First-principles data

## initially bare rutile GeO2(110) surface at HF coverage of 3.7 nm⁻², removal of one surface atom as GeF4(g), 1.07 nm² cell
rev-vdW-DF2//r2SCAN+rVV10 results
remark: not checked against measurements; an upper bound; sensitive to the slab's thickness
lowest-energy removal cost among the sites examined, any ligands taken off the surface: 5.15 eV

## Ru(0001) + 1.3 I/nm² (adsorbed on the bare surface), removal of one surface atom as Ru(g), 0.76 nm² cell
RPBE//r2SCAN+rVV10 results
remark: not checked against measurements; an upper bound
lowest-energy removal cost among the sites examined, any ligands taken off the surface: 7.34 eV

## originally adsorbate-free Si(100) with buckled dimer rows in p(2×2) order, with 13.5 F nm⁻² added by adsorption, removal of one surface atom as SiF4(g), 1.18 nm² cell
RPBE//r2SCAN+rVV10 results
remark: not checked against measurements; a rebuilt layer, which a real surface needn't reach; an upper bound
lowest-energy removal cost among the sites examined, any ligands taken off the surface: 0.89 eV

## Ag(111) + 10.4 Br/nm² (adsorbed on the bare surface), removal of one surface atom as AgBr(g), 0.86 nm² cell
r2SCAN+rVV10 results
remark: not checked against measurements; a rebuilt layer, which a real surface needn't reach; an upper bound
lowest-energy removal cost among the sites examined, any ligands taken off the surface: 2.08 eV

## Rh(111) + 16.1 N/nm² (adsorbed on the bare surface), removal of one surface atom as Rh(g), 0.75 nm² cell
rev-vdW-DF2//r2SCAN+rVV10 results
remark: not checked against measurements; a rebuilt layer, which a real surface needn't reach; an upper bound; r2SCAN+rVV10's magnetism here may be an artefact
lowest-energy removal cost among the sites examined, any ligands taken off the surface: 6.91 eV

## ZrN(100) + 14.3 O/nm² (adsorbed on the bare surface), removal of one surface atom as NO(g), 0.84 nm² cell
RPBE//r2SCAN+rVV10 results
remark: not checked against measurements; a rebuilt layer, which a real surface needn't reach; an upper bound; the slab may be too thin
lowest-energy removal cost among the sites examined, any ligands taken off the surface: 5.04 eV

## Nb(110) + 4.3 I/nm² (adsorbed on the bare surface), removal of one surface atom as NbI3(g), 0.92 nm² cell
RPBE//r2SCAN+rVV10 results
remark: not checked against measurements; an upper bound
lowest-energy removal cost among the sites examined, any ligands taken off the surface: 7.62 eV

## initially bare α-Al2O3(1-102), after adsorbing 1.6 HBr per nm², removal of one surface atom as H2O(g), 1.22 nm² cell
RPBE//r2SCAN+rVV10 results
remark: not checked against measurements; an upper bound
lowest-energy removal cost among the sites examined, any ligands taken off the surface: 2.16 eV

## GaAs(110) + 17.7 O/nm² (adsorbed on the bare surface), removal of one surface atom as AsO(g), 1.35 nm² cell
rev-vdW-DF2//r2SCAN+rVV10 results
remark: not checked against measurements; a rebuilt layer, which a real surface needn't reach; an upper bound
lowest-energy removal cost among the sites examined, any ligands taken off the surface: 3.57 eV

## W(100) + 10.0 F/nm² (adsorbed on the bare surface), removal of one surface atom as WF(g), 0.80 nm² cell
rev-vdW-DF2//r2SCAN+rVV10 results
remark: not checked against measurements; an upper bound; r2SCAN+rVV10's magnetism here may be an artefact
lowest-energy removal cost among the sites examined, any ligands taken off the surface: 8.71 eV

## fluorinated hexagonal La2O3(0001) model with F, restructured, at a HF coverage of 1.7 per nm², removal of one surface atom as LaF3(g), 1.20 nm² cell
HSE06//r2SCAN+rVV10 results
remark: not checked against measurements; a rebuilt layer, which a real surface needn't reach; an upper bound
lowest-energy removal cost among the sites examined, any ligands taken off the surface: 4.81 eV

## Ta(110) + 26.1 O/nm² (adsorbed on the bare surface), removal of one surface atom as TaO2(g), 0.92 nm² cell
r2SCAN+rVV10 results
remark: not checked against measurements; a rebuilt layer, which a real surface needn't reach; an upper bound
lowest-energy removal cost among the sites examined, any ligands taken off the surface: 6.67 eV

## initially bare 4H-SiC(11-20), after adsorbing 7.5 HCl per nm², removal of one surface atom as SiCl(g), 1.07 nm² cell
HSE06//r2SCAN+rVV10 results
remark: not checked against measurements; an upper bound
lowest-energy removal cost among the sites examined, any ligands taken off the surface: 8.21 eV

## AlN(0001) after 6.0 HCl per nm² adsorb on a surface having three Al–OH and one Al–H2O per four top-layer Al atoms, removal of one surface atom as AlCl3(g), 1.00 nm² cell
HSE06//r2SCAN+rVV10 results
remark: not checked against measurements; a rebuilt layer, which a real surface needn't reach; an upper bound; the polar slab has an unscreened field; the starting surface has a lower form
lowest-energy removal cost among the sites examined, any ligands taken off the surface: 2.43 eV

## Cl-covered buckled-dimer Si0.5Ge0.5(100)-p(2×2) (8.2 Cl per nm², starting from the bare surface), removal of one surface atom as SiCl2(g), 1.23 nm² cell
rev-vdW-DF2//r2SCAN+rVV10 results
remark: not checked against measurements; a rebuilt layer, which a real surface needn't reach; an upper bound; one random arrangement of the alloy
lowest-energy removal cost among the sites examined, any ligands taken off the surface: 2.53 eV

## Ge(100)-(2×1):Cl with one Cl on each dimer atom, removal of one surface atom as GeCl(g), 1.28 nm² cell
RPBE//r2SCAN+rVV10 results
remark: not checked against measurements; an upper bound
lowest-energy removal cost among the sites examined, any ligands taken off the surface: 3.36 eV

## initially bare NbN(100), after replacing 2.6 N per nm² by 3 F each, removal of one surface atom as NbF(g), 0.78 nm² cell
RPBE//r2SCAN+rVV10 results
remark: not checked against measurements; an upper bound
lowest-energy removal cost among the sites examined, any ligands taken off the surface: 6.36 eV

## monolayer MoS2, after replacing 8.6 S per nm² by F, removal of one surface atom as MoF6(g), 1.40 nm² cell
HSE06//r2SCAN+rVV10 results
remark: not checked against measurements; a rebuilt layer, which a real surface needn't reach; an upper bound
lowest-energy removal cost among the sites examined, any ligands taken off the surface: 9.98 eV

## reconstructed clean C54-TiSi2(001) after adsorption of 11.5 S per nm², removal of one surface atom as SiS(g), 1.57 nm² cell
rev-vdW-DF2//r2SCAN+rVV10 results
remark: not checked against measurements; a rebuilt layer, which a real surface needn't reach; an upper bound
lowest-energy removal cost among the sites examined, any ligands taken off the surface: 2.75 eV

## GaN(10-10) (one OH per top Ga, one H per top N) after HF adsorption of 6.1 nm⁻², removal of one surface atom as NH3(g), 0.99 nm² cell
r2SCAN+rVV10 results
remark: not checked against measurements; a rebuilt layer, which a real surface needn't reach; an upper bound
lowest-energy removal cost among the sites examined, any ligands taken off the surface: 1.14 eV

## restructured a-InGaZnO4 with OH groups after adsorption of 5.2 HCl molecules per nm², removal of one surface atom as ZnCl2(g), 1.16 nm² cell
HSE06//r2SCAN+rVV10 results
remark: not checked against measurements; a rebuilt layer, which a real surface needn't reach; an upper bound; one patch of a glass that a learned potential made
lowest-energy removal cost among the sites examined, any ligands taken off the surface: 2.07 eV

## Pd(111) + 3.8 Cl/nm² (adsorbed on the bare surface), removal of one surface atom as PdCl2(g), 0.79 nm² cell
rev-vdW-DF2//r2SCAN+rVV10 results
remark: not checked against measurements; an upper bound; its electronic state is in doubt; r2SCAN+rVV10's magnetism here may be an artefact
lowest-energy removal cost among the sites examined, any ligands taken off the surface: 5.35 eV

## rearranged form of bare β-Si3N4(0001), after replacing 4.0 N per nm² by 3 Br each, removal of one surface atom as SiBr4(g), 1.50 nm² cell
HSE06//r2SCAN+rVV10 results
remark: not checked against measurements; a rebuilt layer, which a real surface needn't reach; an upper bound
lowest-energy removal cost among the sites examined, any ligands taken off the surface: 0.53 eV

## amorphous Si2N2O surface carrying 1.7 NH2, 3.4 OH and 3.4 NH per nm², with 6.8 HF per nm² adsorbed, removal of one surface atom as H2O(g), 1.18 nm² cell
rev-vdW-DF2//r2SCAN+rVV10 results
remark: not checked against measurements; a rebuilt layer, which a real surface needn't reach; an upper bound; one patch of a glass that a learned potential made; the starting surface has a lower form
lowest-energy removal cost among the sites examined, any ligands taken off the surface: 1.11 eV